| formula | space group | system | theory | remark | result |
|---|---|---|---|---|---|
| ordered InP<sub>0.25</sub>As<sub>0.75</sub> | R-3m, rhombohedral | - | DFT (r2SCAN) | - | D(E) averaged from about 0.2 eV below to about 0.2 eV above E<sub>F</sub> 0.531 states/eV per atom |
| PdAu3Cu2In3 | P-62m | (10-10) surface, 13.2 Å film | DFT (PBEsol) | doubtful | D(E) averaged from about 0.2 eV below to about 0.2 eV above E<sub>F</sub> 0.342 states/eV per atom |
| YPdNiIn | F-43m, cubic | - | r2SCAN+rVV10 | - | D(E) averaged from about 0.2 eV below to about 0.2 eV above E<sub>F</sub> 0.560 states/eV per atom; average electron speed at the Fermi level 5.836 10⁵ m/s |
| CoNi<sub>2</sub>Al<sub>2</sub> | - | film with its surfaces parallel to the (10-11) planes, thickness t ≈ 9 Å (ordered-cell indices) | hybrid DFT (HSE06) | - | D(E) averaged from about 0.2 eV below to about 0.2 eV above E<sub>F</sub> 0.248 states/eV per atom; maximum atom-resolved spin moment 1.541 Bohr magnetons |
| (100) PtNi<sub>2</sub>Cu<sub>5</sub> surface | I4/mmm, tetragonal | 7.2 Å thin film | hybrid DFT (HSE06) | - | D(E) averaged from about 0.2 eV below to about 0.2 eV above E<sub>F</sub> 0.326 states/eV per atom |
| Ti3In3Al2 | - | (10-10) film, about 13 Å thick (on the ordered crystal's own axes), with Sn for the outermost Al | SOGGA | - | D(E) averaged from about 0.2 eV below to about 0.2 eV above E<sub>F</sub> 0.726 states/eV per atom |
| (11-20) Ba<sub>2</sub>PtSi surface | R3m, rhombohedral | 4.3 Å thin film | DFT (r2SCAN) | doubtful | D(E) averaged from about 0.2 eV below to about 0.2 eV above E<sub>F</sub> 0.888 states/eV per atom |
| Sc<sub>4</sub>Ga<sub>2</sub>O | - | film with its surfaces parallel to the (100) planes, ~8 Å thick, indexed on the ordered crystal's axes, outermost Sc replaced by Al | HISS | - | D(E) averaged from about 0.2 eV below to about 0.2 eV above E<sub>F</sub> 0.480 states/eV per atom |